Computed values

r²SCAN run on β-Si3N4 [P63/m], Ti on Si's site, in its lowest form at each charge (remark: not checked against measurements) finished: charge-state transition level (-1/-2) referenced to the VBM = 4.74 eV, d(ET − EV)/dp, -1/-2 level = 12 meV/GPa, d[EC − ε(-1/-2)]/dP = 2 meV/GPa
r²SCAN run on Pt(111)/m-HfO₂(010)/Pt(111) stack with an interstitial F, 1.9 Å from the electrode's outer plane at interface 1, 9.4×10¹³ per cm² (remark: one site in one model; only its sign was checked against measurements) finished: ΔΦB,n (> 0 when the effective work function increases) = 0.08 eV